Calculations on a P-on-Si substitution adjacent to a C vacancy in 4H-silicon carbide (quasi-cubic (k) C and Si sites, total magnetic moment 0 μ_B for q = +1 and 1 μ_B for q = 0, metastable configuration for q = +1) with DD-r²SCAN yield a mass-weighted displacement ΔQ between charge states +1 and 0 of 1.72 amu^½ Å and a maximum atomic displacement between charge states +1 and 0 of 0.19 angstrom.